Computed values

PH$_{3}$⁺ + Cu + 2e⁻ fragmentation channel of gas-phase Cu(PH$_{3}$) under electron ionization / PBE0-D3(BJ)//ωB97X-D3(BJ) (remark: not checked against measurements) / thermochemical threshold energy at 0 K: 10.21 eV